Simulation summary

Compound & Symmetry & System & Functional & Remark & Result \\
\hline
delta-Sb2Te & - & cobalt replacing antimony (Co_{Sb}) (site 3 of 3), site fraction 1/24 & rVV10 & - & electronic density of states near the Fermi level (within about 0.4 eV) 0.322 states/eV per atom \\
TaCo2Cu & P4/mmm & neutral missing cobalt atom (v_{Co}), relative to the pure elements, supercell of 32 atoms & HSE06 hybrid DFT & doubtful: it includes the strain energy of another functional's geometry & E_form 1.65 eV \\
Ru2AuAl3 & P4/mmm & (110) slab, t_film = 10.9 Å & r2SCAN+SOC & - & electronic density of states near the Fermi level (within about 0.2 eV) 0.292 states/eV per atom \\
2H-BaNiO3 & P63/mmc & - & PBEsol+SOC & - & theoretical widest band gap in the vicinity of the Fermi level 1.058 eV; theoretical ε(lowest unoccupied) − ε(highest occupied) 1.058 eV \\
HgZn2O3 & Fdd2 & (010) slab, t_film = 5.1 Å & r2SCAN+SOC & - & ionization potential 5.90 eV \\
Ge5SiC2 & Pm & - & HSE06 hybrid DFT & doubtful: it includes the strain energy of another functional's geometry & enthalpy of formation 0.57 eV/atom \\
Co2NiGa3 & P4/mmm & copper replacing cobalt (Cu_{Co}), site fraction 1/8 & DFT (PBEsol) & - & substitution energy 0.68 eV \\
Ba2Cu3BiO6 & P4/mmm & - & TM & - & electronic density of states near the Fermi level (within about 0.4 eV) 0.430 states/eV per atom \\